When Bi5AlBa2 (I4mm, tetragonal) is calculated with DFT (PBEsol) (remark: without LO-TO splitting), the highest zone-center phonon is 168 cm⁻¹.